Computed values

Sc4FeZn3 (space group P4/mmm) by DFT-PBEsol → calculated band gap E_g 0.00 eV